Formula	Method	Remark	Result
Mo(CH3C(O)CHC(CH2)O)* → Mo* + CH3C(O)CHC(CH2)O* on Mo(111)	harmonic transition-state theory on r2SCAN+rVV10//rev-vdW-DF2	the same calculation in rev-vdW-DF2 missed its lab check on barriers; the barrier may be far too high, as the path may not begin at the reactant's lowest pose	base-10 logarithm of the forward reaction rate constant in s⁻¹ at 200 °C 9.2; base-10 logarithm of the forward reaction rate constant in s⁻¹ at 300 °C 10.0; base-10 logarithm of the forward reaction rate constant in s⁻¹ at 400 °C 10.5; log₁₀(k_−1/s⁻¹), reverse step, per site with θ = 1 for each reacting adsorbate, T = 300 °C 10.9
O2(ads) → 2 O(ads) on W(110)	harmonic transition-state theory on rev-vdW-DF2	this method missed its lab check on barriers; it probably has a faster way to split; the saddle is mainly another motion than the bond's breaking	base-10 logarithm of the forward reaction rate constant in s⁻¹ at 200 °C 11.4; base-10 logarithm of the forward reaction rate constant in s⁻¹ at 300 °C 11.6; base-10 logarithm of the forward reaction rate constant in s⁻¹ at 400 °C 11.7; log₁₀(k_−1/s⁻¹), reverse step, per site with θ = 1 for each reacting adsorbate, T = 300 °C -48.4; log10 of the reactive sticking probability at 300 °C 0.0
Rh(111) surface reaction H* + ZnF* → HF* + Zn*	harmonic transition-state theory on rev-vdW-DF2	this method missed its lab check on barriers; the saddle is only one stage's, and another may be higher; DFT didn't follow the whole path	log10 of the forward rate constant in s⁻¹ at 200 °C, per site at unit coverages 3.6; log10 of the forward rate constant in s⁻¹ at 300 °C, per site at unit coverages 5.2; log10 of the forward rate constant in s⁻¹ at 400 °C, per site at unit coverages 6.4; log₁₀(k_−1/s⁻¹), reverse step, per site with θ = 1 for each reacting adsorbate, T = 300 °C 11.5
*CH3C(CH2)CH3 → *CH3C(CH)CH3 + *H over Ru(10-15)	harmonic transition-state theory on RPBE//rev-vdW-DF2	-	base-10 logarithm of the forward reaction rate constant in s⁻¹ at 200 °C 7.7; base-10 logarithm of the forward reaction rate constant in s⁻¹ at 300 °C 8.6; base-10 logarithm of the forward reaction rate constant in s⁻¹ at 400 °C 9.2; log₁₀(k_−1/s⁻¹), reverse step, per site with θ = 1 for each reacting adsorbate, T = 300 °C 7.0; log10 of the reactive sticking probability at 300 °C -2.4